First-principles data

* ZnIn3AsSe4 (P1): strained cells' stresses (r2SCAN+rVV10) longitudinal modulus CL as entered in AMSET 64 GPa